First-principles data

Task: estimate the DFT-r2SCAN result for ZnHgTe2 in No. 156.
Answer: onset energy of strong light absorption (abs. coeff. 10/μm) 2.100 eV, reflectivity at 589 nm 31.11 %, real part of the complex refractive index at 589 nm 3.453, imaginary part of the refractive index at 589 nm 0.471, real part of the complex refractive index at 193 nm 1.383 and imaginary part of the refractive index at 193 nm 2.221

Task: estimate the DFT-r2SCAN result for HfTa2WO10 in P4 (at 10 GPa).
Answer: onset energy of strong light absorption (abs. coeff. 10/μm) 4.092 eV, reflectivity at 589 nm 16.16 %, real part of the complex refractive index at 589 nm 2.344, imaginary part of the refractive index at 589 nm 0.000 and real part of the complex refractive index at 193 nm 2.590

Experimentally, unstrained AlAgSe2 (chalcopyrite, I-42d) has a refractive index of 2.47.
Q: What does r2SCAN0 give for chalcopyrite AlAgSe2 in No. 122 (+0.8% uniaxial strain along [110])?
A: The onset energy of strong light absorption (abs. coeff. 10/μm) is 4.523 eV, the reflectivity at 589 nm is 16.39 %, the real part of the complex refractive index at 589 nm is 2.360, the imaginary part of the refractive index at 589 nm is 0.000, the real part of the complex refractive index at 193 nm is 2.688 and the imaginary part of the refractive index at 193 nm is 1.310.

Task: estimate the DFT-HSE06 result for Ga7P2As3Sb2 in No. 8 (at 2 GPa).
Answer: onset energy of strong light absorption (abs. coeff. 10/μm) 2.527 eV, reflectivity at 589 nm 34.02 %, real part of the complex refractive index at 589 nm 3.790, imaginary part of the refractive index at 589 nm 0.189, real part of the complex refractive index at 193 nm 1.531 and imaginary part of the refractive index at 193 nm 2.910

Task: estimate the B3PW91 result for Cu2BeGeS4 in No. 5.
Answer: onset energy of strong light absorption (abs. coeff. 10/μm) 3.314 eV, reflectivity at 589 nm 21.25 %, real part of the complex refractive index at 589 nm 2.710, imaginary part of the refractive index at 589 nm 0.000, real part of the complex refractive index at 193 nm 2.782 and imaginary part of the refractive index at 193 nm 1.080

Q: What does PBEsol+D3(BJ) give for Li2AgAsSeS3 in Cm?
A: The onset energy of strong light absorption (abs. coeff. 10/μm) is 1.645 eV, the reflectivity at 589 nm is 25.35 %, the real part of the complex refractive index at 589 nm is 2.395, the imaginary part of the refractive index at 589 nm is 1.144, the real part of the complex refractive index at 193 nm is 2.397 and the imaginary part of the refractive index at 193 nm is 1.840.

Q: What does evGW@r2SCAN give for BiZn2SbO6 in No. 148?
A: The onset energy of strong light absorption (abs. coeff. 10/μm) is 4.941 eV, the reflectivity at 589 nm is 11.81 %, the real part of the complex refractive index at 589 nm is 2.047, the imaginary part of the refractive index at 589 nm is 0.000, the real part of the complex refractive index at 193 nm is 2.517 and the imaginary part of the refractive index at 193 nm is 0.925.

Task: estimate the DFT (LDA) result for cubic RbCdF3 in Pm-3m.
Answer: onset energy of strong light absorption (abs. coeff. 10/μm) 4.997 eV, reflectivity at 589 nm 5.546 %, real part of the complex refractive index at 589 nm 1.616, imaginary part of the refractive index at 589 nm 0.000, real part of the complex refractive index at 193 nm 1.665 and imaginary part of the refractive index at 193 nm 0.623